[transition-state theory on r2SCAN+rVV10] methyl-terminated amorphous SiO₂ with residual OH (2.8 Si-CH₃ and 1.4 OH per nm²), a model of SiOCH, bis(ethylcyclopentadienyl)ruthenium adsorbed on a full inhibitor layer of hexamethyldisilazane (bound by SiMe3(NHSiMe3) + H* → SiC3H9* + SiC3H11N; 0.7 per nm²), 1.45 nm² cell, gas at 10 Pa (remark: not checked against measurements; one patch of a glass that a learned potential made; the slab may have a lower form; with estimated vibrations): log10(equilibrium coverage) of the molecularly adsorbed species at 250 °C, as a fraction of sites and with reactions neglected = -8.3